Relaxed structures from a DFT study of Ta on Si's site at the Frank partial of interstitial type in Si (Fd-3m)

They can include metastable forms and reference structures, such as a clean host or a free molecule. Learned potentials proposed many of the starting structures, and made any amorphous part.

The defect in the dipole's cell (Si623Ta, net moment 1 μB), relaxed in r2SCAN:
624
Lattice="20.0514 -20.3168 -0.0005 20.2121 20.3168 -0.0013 0 0 15.3992" pbc="T T T"
Si 25.352 -12.397 0.016
Si 25.369 -10.055 0.048
Si 18.648 -9.76 0.019
Si 14.116 -9.164 0.008
Si 20.898 -9.009 0.035
Si 14.136 -6.772 0.043
Si 27.806 2.945 0.045
Si 25.551 6.806 0.03
Si 18.797 9.019 0.032
Si 25.574 9.194 -0.002
Si 21.044 9.773 0.012
Si 14.338 12.39 0.017
Si 27.652 -9.532 0.088
Si 27.655 -7.154 0.096
Si 20.927 -6.657 0.069
Si 29.933 -6.64 0.077
Si 23.207 -5.965 0.083
Si 16.372 -5.899 0.063
Si 29.949 -4.279 0.108
Si 23.254 -3.587 0.116
Si 16.387 -3.519 0.11
Si 25.541 -2.871 0.133
Si 11.802 -2.812 0.118
Si 18.666 -2.738 0.115
Si 21.031 2.752 0.109
Si 23.305 3.54 0.097
Si 16.45 3.601 0.127
Si 23.322 5.92 0.053
Si 16.493 5.976 0.089
Si 9.775 6.558 0.122
Si 18.772 6.668 0.067
Si 12.041 7.134 0.107
Si 12.039 9.513 0.086
Si 14.323 10.047 0.05
Si 18.71 -0.365 0.176
Si 25.417 -0.444 0.183
Si 20.984 0.38 0.168
Si 14.164 2.891 0.157
Si 9.755 4.162 0.171
Si 14.176 0.47 0.27
Si 27.555 0.513 0.336
Si 11.915 -0.296 0.422
Si 8.297 -1.337 1.477
Si 6.009 -1.135 1.605
Si 31.314 1.319 1.623
Si 33.702 -1.147 1.72
Si 5.949 1.126 1.662
Si 33.608 1.109 1.695
Si 3.838 1.956 1.75
Si 22.082 18.351 1.744
Si 19.74 -19.148 1.768
Si 6.385 -4.763 1.844
Si 8.504 -3.632 1.842
Si 35.828 -1.949 1.779
Si 37.806 1.979 1.759
Si 22.129 16.009 1.841
Si 19.934 19.158 1.768
Si 24.113 -16.061 1.875
Si 17.556 -15.996 1.854
Si 19.751 -15.201 1.866
Si 26.439 -13.253 1.94
Si 13.068 -13.214 1.879
Si 19.754 -12.869 1.903
Si 15.256 -12.236 1.897
Si 21.989 -12.139 1.92
Si 15.271 -9.876 1.93
Si 10.809 -9.569 1.897
Si 17.501 -9.019 1.947
Si 10.857 -7.191 1.891
Si 33.333 -4.75 1.908
Si 35.623 -4.254 1.877
Ta 29.25 -0.536 1.901
Si 31.142 3.65 1.855
Si 6.358 4.739 1.898
Si 33.284 4.769 1.853
Si 28.833 7.225 1.896
Si 22.192 9.035 1.94
Si 28.885 9.602 1.894
Si 24.418 9.897 1.922
Si 17.705 12.151 1.918
Si 24.429 12.253 1.887
Si 19.938 12.884 1.898
Si 13.253 13.242 1.945
Si 26.613 13.228 1.868
Si 19.936 15.215 1.86
Si 28.739 -10.445 2.017
Si 22.017 -9.801 1.956
Si 24.295 -9.17 1.974
Si 31.003 -7.515 2.02
Si 24.33 -6.801 2.001
Si 17.523 -6.656 1.983
Si 26.614 -6.172 2.016
Si 12.98 -6.03 1.971
Si 19.787 -5.879 1.997
Si 26.699 -3.748 2.033
Si 12.97 -3.594 2.033
Si 19.824 -3.515 2.034
Si 29.036 -3.156 2.003
Si 22.114 -2.781 2.046
Si 15.232 -2.737 2.042
Si 24.463 2.756 2.026
Si 19.882 3.53 2.034
Si 26.71 3.646 2.023
Si 19.914 5.893 1.995
Si 26.706 6.074 1.963
Si 13.107 6.201 2.036
Si 22.174 6.673 1.977
Si 15.387 6.822 2.011
Si 8.692 7.493 2.032
Si 15.409 9.184 1.978
Si 17.684 9.815 1.955
Si 10.957 10.428 2.017
Si 22.13 -0.404 2.101
Si 17.574 0.421 2.111
Si 24.398 0.358 2.144
Si 17.595 2.797 2.054
Si 10.789 3.155 2.13
Si 13.069 3.795 2.073
Si 15.307 -0.342 2.168
Si 10.875 0.717 2.423
Si 8.823 -0.066 3.34
Si 5.03 -1.924 3.552
Si 32.508 -1.595 3.644
Si 7.147 1.597 3.583
Si 34.647 1.935 3.6
Si 20.751 -18.342 3.698
Si 2.875 -1.156 3.659
Si 36.838 -1.144 3.695
Si 30.858 0.156 3.671
Si 2.838 1.156 3.675
Si 36.804 1.17 3.673
Si 18.924 18.353 3.698
Si 20.826 -15.999 3.786
Si 23.044 -15.261 3.802
Si 16.456 -15.229 3.781
Si 16.428 -12.906 3.818
Si 23.077 -12.947 3.842
Si 18.642 -12.096 3.831
Si 11.956 -10.227 3.823
Si 9.708 -6.537 3.806
Si 5.181 -4.213 3.76
Si 9.728 -4.147 3.79
Si 32.248 -3.89 3.832
Si 7.44 3.881 3.82
Si 29.953 4.188 3.809
Si 34.496 4.228 3.769
Si 29.986 6.575 3.812
Si 32.122 7.726 3.809
Si 27.738 10.256 3.82
Si 21.05 12.113 3.826
Si 27.784 12.62 3.798
Si 23.261 12.924 3.809
Si 16.614 12.953 3.841
Si 23.224 15.245 3.771
Si 16.645 15.267 3.803
Si 18.859 16.01 3.781
Si 25.356 -12.389 3.865
Si 25.375 -10.045 3.897
Si 18.653 -9.754 3.867
Si 27.658 -9.515 3.935
Si 14.118 -9.162 3.857
Si 20.904 -9.003 3.883
Si 27.66 -7.13 3.942
Si 14.138 -6.77 3.892
Si 20.938 -6.65 3.916
Si 23.221 -5.956 3.928
Si 16.374 -5.898 3.912
Si 27.91 2.847 3.933
Si 23.316 3.535 3.949
Si 23.326 5.916 3.905
Si 16.494 5.976 3.939
Si 18.772 6.668 3.918
Si 25.555 6.802 3.888
Si 18.797 9.019 3.882
Si 25.575 9.192 3.851
Si 12.038 9.515 3.94
Si 21.044 9.772 3.863
Si 14.322 10.048 3.902
Si 14.337 12.39 3.87
Si 29.926 -6.564 3.958
Si 29.938 -4.169 3.97
Si 23.288 -3.578 3.954
Si 16.39 -3.518 3.959
Si 25.586 -2.859 3.964
Si 11.801 -2.812 3.968
Si 18.67 -2.737 3.963
Si 18.719 -0.366 4.027
Si 25.668 -0.439 4.027
Si 28.029 0.314 4.031
Si 20.996 0.379 4.021
Si 21.039 2.751 3.96
Si 14.164 2.891 4.007
Si 16.451 3.601 3.977
Si 9.754 4.162 4.021
Si 9.774 6.559 3.973
Si 12.04 7.135 3.958
Si 14.176 0.47 4.12
Si 11.914 -0.296 4.272
Si 8.295 -1.337 5.327
Si 6.007 -1.134 5.455
Si 5.945 1.127 5.513
Si 33.766 1.147 5.547
Si 31.511 1.438 5.518
Si 19.738 -19.145 5.62
Si 35.844 -1.955 5.619
Si 33.736 -1.117 5.563
Si 3.834 1.957 5.602
Si 37.802 1.981 5.614
Si 22.082 18.353 5.594
Si 19.934 19.16 5.619
Si 24.113 -16.06 5.725
Si 17.552 -15.993 5.703
Si 19.749 -15.202 5.715
Si 13.088 -13.19 5.732
Si 15.27 -12.221 5.748
Si 10.809 -9.571 5.747
Si 10.857 -7.192 5.74
Si 6.385 -4.763 5.694
Si 35.63 -4.255 5.728
Si 8.504 -3.632 5.692
Si 31.192 3.72 5.722
Si 6.357 4.741 5.748
Si 33.319 4.805 5.712
Si 28.836 7.221 5.747
Si 28.886 9.599 5.744
Si 24.429 12.253 5.738
Si 19.937 12.884 5.747
Si 26.613 13.228 5.719
Si 19.935 15.215 5.709
Si 22.128 16.012 5.689
Si 26.439 -13.25 5.789
Si 19.753 -12.87 5.753
Si 21.988 -12.14 5.769
Si 15.279 -9.866 5.78
Si 22.015 -9.804 5.805
Si 24.291 -9.174 5.824
Si 17.508 -9.012 5.796
Si 17.529 -6.65 5.832
Si 12.98 -6.031 5.82
Si 19.794 -5.875 5.844
Si 33.336 -4.738 5.757
Si 19.915 5.892 5.845
Si 26.719 6.053 5.81
Si 22.176 6.671 5.826
Si 22.193 9.034 5.79
Si 15.409 9.185 5.828
Si 17.683 9.817 5.804
Si 24.419 9.896 5.773
Si 17.705 12.152 5.768
Si 13.252 13.252 5.793
Si 28.739 -10.438 5.865
Si 31.001 -7.499 5.87
Si 24.32 -6.809 5.852
Si 26.601 -6.187 5.871
Si 26.65 -3.774 5.894
Si 12.971 -3.595 5.882
Si 19.836 -3.511 5.879
Si 28.928 -3.125 5.934
Si 22.131 -2.781 5.883
Si 15.233 -2.738 5.891
Si 22.185 -0.405 5.927
Si 24.479 0.349 5.942
Si 24.487 2.748 5.87
Si 17.597 2.796 5.903
Si 19.885 3.529 5.881
Si 26.739 3.615 5.858
Si 13.068 3.795 5.922
Si 13.106 6.201 5.886
Si 15.386 6.822 5.86
Si 8.692 7.498 5.881
Si 10.956 10.439 5.866
Si 15.309 -0.343 6.016
Si 17.577 0.42 5.958
Si 10.788 3.154 5.979
Si 28.848 -0.669 6.202
Si 10.872 0.717 6.272
Si 8.821 -0.066 7.189
Si 30.857 0.075 7.273
Si 5.029 -1.923 7.403
Si 7.145 1.597 7.433
Si 32.537 -1.585 7.481
Si 2.873 -1.156 7.51
Si 36.838 -1.145 7.545
Si 2.832 1.157 7.528
Si 36.834 1.168 7.55
Si 34.692 1.948 7.491
Si 18.925 18.352 7.549
Si 20.744 -18.342 7.554
Si 20.823 -15.999 7.637
Si 16.466 -15.222 7.637
Si 5.18 -4.212 7.609
Si 9.728 -4.148 7.639
Si 34.512 4.239 7.632
Si 27.785 12.618 7.648
Si 23.224 15.249 7.618
Si 18.861 16.01 7.632
Si 23.041 -15.262 7.652
Si 16.433 -12.901 7.671
Si 23.076 -12.948 7.692
Si 25.355 -12.39 7.715
Si 18.645 -12.095 7.683
Si 11.956 -10.228 7.674
Si 25.373 -10.046 7.747
Si 18.653 -9.754 7.718
Si 14.119 -9.162 7.708
Si 20.902 -9.005 7.733
Si 14.139 -6.77 7.742
Si 9.708 -6.538 7.655
Si 32.251 -3.876 7.676
Si 7.44 3.882 7.669
Si 29.957 4.185 7.666
Si 29.982 6.572 7.668
Si 25.562 6.792 7.732
Si 32.122 7.725 7.659
Si 18.796 9.019 7.73
Si 25.578 9.186 7.698
Si 21.043 9.774 7.709
Si 27.739 10.254 7.671
Si 21.049 12.114 7.674
Si 14.337 12.394 7.717
Si 23.259 12.929 7.656
Si 16.615 12.954 7.691
Si 16.646 15.268 7.656
Si 27.658 -9.517 7.786
Si 27.657 -7.133 7.795
Si 20.931 -6.654 7.767
Si 29.921 -6.554 7.805
Si 23.211 -5.965 7.781
Si 16.375 -5.897 7.761
Si 29.937 -4.153 7.835
Si 23.261 -3.588 7.813
Si 16.392 -3.517 7.806
Si 25.549 -2.879 7.831
Si 11.801 -2.813 7.816
Si 18.675 -2.737 7.808
Si 21.021 0.376 7.849
Si 21.045 2.749 7.805
Si 27.896 2.832 7.802
Si 23.323 3.529 7.789
Si 16.449 3.6 7.823
Si 23.33 5.911 7.751
Si 16.493 5.975 7.786
Si 9.774 6.56 7.821
Si 18.77 6.669 7.764
Si 12.039 7.137 7.806
Si 12.037 9.518 7.787
Si 14.321 10.05 7.75
Si 25.546 -0.456 7.935
Si 18.734 -0.366 7.865
Si 14.163 2.888 7.854
Si 9.753 4.163 7.87
Si 14.173 0.468 7.966
Si 11.912 -0.297 8.12
Si 27.806 0.31 8.09
Si 8.294 -1.336 9.176
Si 6.006 -1.134 9.305
Si 31.373 1.345 9.264
Si 33.733 -1.116 9.408
Si 5.944 1.127 9.364
Si 33.661 1.145 9.364
Si 22.08 18.352 9.446
Si 19.742 -19.147 9.486
Si 6.385 -4.762 9.543
Si 8.504 -3.631 9.541
Si 35.842 -1.95 9.472
Si 3.832 1.956 9.454
Si 37.809 1.979 9.489
Si 22.13 16.011 9.54
Si 19.932 19.159 9.472
Si 24.112 -16.061 9.575
Si 17.555 -15.994 9.558
Si 19.75 -15.203 9.568
Si 26.439 -13.251 9.639
Si 13.079 -13.206 9.582
Si 19.752 -12.871 9.605
Si 15.262 -12.23 9.599
Si 21.986 -12.143 9.62
Si 15.274 -9.873 9.63
Si 10.809 -9.571 9.598
Si 17.503 -9.017 9.646
Si 10.857 -7.192 9.59
Si 33.33 -4.739 9.602
Si 35.624 -4.251 9.577
Si 31.183 3.652 9.562
Si 6.357 4.74 9.597
Si 33.302 4.784 9.563
Si 28.835 7.219 9.601
Si 22.191 9.036 9.635
Si 28.885 9.598 9.597
Si 24.415 9.904 9.613
Si 17.707 12.15 9.617
Si 24.427 12.258 9.582
Si 19.939 12.884 9.596
Si 26.612 13.23 9.567
Si 13.252 13.252 9.64
Si 19.938 15.215 9.56
Si 28.739 -10.441 9.715
Si 22.011 -9.808 9.656
Si 24.287 -9.181 9.675
Si 31 -7.498 9.715
Si 24.311 -6.817 9.704
Si 17.523 -6.655 9.682
Si 26.591 -6.2 9.724
Si 12.98 -6.031 9.67
Si 19.786 -5.88 9.695
Si 12.971 -3.595 9.73
Si 19.821 -3.516 9.731
Si 22.11 -2.786 9.741
Si 15.233 -2.738 9.738
Si 17.594 2.795 9.748
Si 24.468 2.752 9.727
Si 19.88 3.529 9.722
Si 26.727 3.612 9.717
Si 19.912 5.893 9.689
Si 26.715 6.054 9.663
Si 13.107 6.197 9.731
Si 22.172 6.674 9.667
Si 15.387 6.82 9.708
Si 8.692 7.495 9.731
Si 15.411 9.183 9.674
Si 17.684 9.815 9.653
Si 10.955 10.439 9.712
Si 26.629 -3.791 9.753
Si 28.909 -3.155 9.807
Si 22.137 -0.409 9.794
Si 17.574 0.419 9.794
Si 24.407 0.355 9.833
Si 10.788 3.154 9.828
Si 13.069 3.792 9.77
Si 15.307 -0.343 9.859
Si 28.818 -0.717 10.124
Si 10.875 0.716 10.121
Si 8.824 -0.067 11.038
Si 30.838 0.058 11.124
Si 5.029 -1.924 11.253
Si 32.526 -1.597 11.322
Si 7.149 1.596 11.28
Si 34.604 1.926 11.328
Si 20.75 -18.344 11.413
Si 2.873 -1.157 11.362
Si 36.833 -1.145 11.398
Si 2.837 1.155 11.383
Si 36.771 1.167 11.394
Si 18.921 18.354 11.402
Si 20.825 -16.001 11.489
Si 23.042 -15.263 11.503
Si 16.455 -15.233 11.488
Si 16.424 -12.91 11.521
Si 23.075 -12.949 11.542
Si 18.638 -12.101 11.533
Si 11.956 -10.231 11.524
Si 9.708 -6.536 11.504
Si 5.181 -4.213 11.46
Si 9.729 -4.146 11.488
Si 32.247 -3.887 11.526
Si 7.44 3.881 11.518
Si 29.959 4.163 11.506
Si 34.497 4.223 11.483
Si 29.988 6.557 11.515
Si 32.12 7.721 11.509
Si 25.57 9.204 11.539
Si 27.736 10.261 11.518
Si 21.05 12.113 11.524
Si 27.783 12.623 11.497
Si 23.261 12.925 11.507
Si 16.617 12.953 11.539
Si 23.225 15.246 11.47
Si 16.648 15.267 11.5
Si 18.861 16.011 11.48
Si 25.354 -12.393 11.565
Si 25.371 -10.05 11.598
Si 18.647 -9.76 11.568
Si 27.656 -9.524 11.637
Si 14.117 -9.165 11.558
Si 20.896 -9.011 11.584
Si 27.654 -7.142 11.647
Si 14.136 -6.772 11.592
Si 20.924 -6.659 11.618
Si 23.203 -5.972 11.632
Si 16.371 -5.9 11.612
Si 23.296 3.543 11.633
Si 23.317 5.923 11.597
Si 16.494 5.975 11.636
Si 18.772 6.667 11.614
Si 25.543 6.819 11.565
Si 18.797 9.018 11.58
Si 12.041 9.506 11.627
Si 21.044 9.772 11.56
Si 14.323 10.045 11.597
Si 14.341 12.387 11.561
Si 29.92 -6.57 11.655
Si 29.933 -4.172 11.699
Si 23.246 -3.595 11.665
Si 16.385 -3.52 11.658
Si 25.532 -2.889 11.687
Si 11.803 -2.812 11.666
Si 18.663 -2.74 11.66
Si 18.699 -0.367 11.714
Si 20.966 0.38 11.697
Si 21.024 2.753 11.652
Si 27.885 2.833 11.661
Si 14.165 2.889 11.704
Si 16.451 3.6 11.673
Si 9.754 4.161 11.719
Si 9.774 6.557 11.671
Si 12.041 7.129 11.651
Si 25.516 -0.465 11.797
Si 14.178 0.469 11.815
Si 11.916 -0.297 11.969
Si 27.779 0.299 11.988
Si 8.297 -1.337 13.026
Si 6.009 -1.135 13.155
Si 5.952 1.126 13.213
Si 33.608 1.131 13.237
Si 31.304 1.305 13.157
Si 19.72 -19.147 13.329
Si 35.833 -1.953 13.322
Si 33.718 -1.13 13.255
Si 3.843 1.956 13.302
Si 37.778 1.974 13.327
Si 22.078 18.352 13.297
Si 19.929 19.159 13.323
Si 24.113 -16.061 13.425
Si 17.55 -15.999 13.406
Si 19.747 -15.206 13.417
Si 13.072 -13.216 13.432
Si 15.256 -12.236 13.449
Si 10.808 -9.569 13.445
Si 10.857 -7.191 13.439
Si 6.386 -4.762 13.394
Si 33.343 -4.755 13.442
Si 35.631 -4.256 13.423
Si 8.505 -3.632 13.391
Si 31.167 3.63 13.419
Si 6.358 4.738 13.448
Si 33.291 4.771 13.414
Si 28.833 7.225 13.438
Si 28.885 9.603 13.441
Si 24.428 12.254 13.436
Si 19.938 12.884 13.447
Si 26.612 13.229 13.418
Si 19.935 15.215 13.41
Si 22.128 16.01 13.39
Si 26.438 -13.254 13.489
Si 19.748 -12.875 13.454
Si 21.983 -12.147 13.47
Si 15.271 -9.877 13.48
Si 22.007 -9.811 13.506
Si 24.282 -9.186 13.525
Si 17.5 -9.02 13.497
Si 31.012 -7.538 13.546
Si 17.52 -6.658 13.533
Si 12.98 -6.031 13.52
Si 19.782 -5.883 13.546
Si 26.673 3.682 13.517
Si 19.912 5.894 13.543
Si 26.694 6.097 13.488
Si 22.172 6.674 13.523
Si 22.191 9.036 13.488
Si 15.41 9.184 13.526
Si 17.684 9.815 13.503
Si 24.417 9.899 13.468
Si 17.706 12.151 13.467
Si 13.258 13.238 13.484
Si 28.739 -10.448 13.565
Si 24.305 -6.823 13.554
Si 26.586 -6.213 13.576
Si 26.616 -3.806 13.603
Si 12.97 -3.594 13.582
Si 19.815 -3.52 13.583
Si 22.101 -2.787 13.593
Si 15.232 -2.738 13.591
Si 22.083 -0.41 13.627
Si 24.324 0.366 13.647
Si 17.593 2.797 13.602
Si 24.437 2.765 13.562
Si 19.879 3.53 13.579
Si 13.07 3.794 13.621
Si 13.107 6.2 13.583
Si 15.387 6.821 13.559
Si 8.691 7.491 13.581
Si 10.96 10.412 13.552
Si 28.898 -3.196 13.666
Si 15.305 -0.342 13.715
Si 17.571 0.42 13.656
Si 10.79 3.154 13.679
Si 10.877 0.716 13.971
Si 28.748 -0.766 14.064
Si 8.826 -0.068 14.888
Si 30.814 -0.047 15.035
Si 5.031 -1.924 15.102
Si 7.152 1.596 15.132
Si 20.751 -18.344 15.247
Si 32.541 -1.65 15.182
Si 2.876 -1.157 15.209
Si 36.823 -1.147 15.249
Si 2.838 1.155 15.224
Si 36.762 1.166 15.245
Si 34.589 1.919 15.184
Si 20.825 -16.002 15.336
Si 16.454 -15.235 15.336
Si 5.181 -4.213 15.31
Si 9.728 -4.147 15.339
Si 29.932 4.182 15.341
Si 34.496 4.218 15.329
Si 27.784 12.62 15.347
Si 23.225 15.245 15.32
Si 18.858 16.011 15.332
Si 18.914 18.354 15.252
Si 23.042 -15.264 15.353
Si 23.073 -12.951 15.392
Si 16.423 -12.912 15.37
Si 18.638 -12.101 15.382
Si 11.954 -10.228 15.373
Si 9.708 -6.537 15.355
Si 32.251 -3.936 15.366
Si 7.442 3.881 15.369
Si 29.978 6.572 15.36
Si 32.116 7.724 15.356
Si 27.738 10.256 15.368
Si 21.049 12.113 15.375
Si 23.261 12.925 15.358
Si 16.615 12.953 15.39
Si 16.645 15.268 15.354
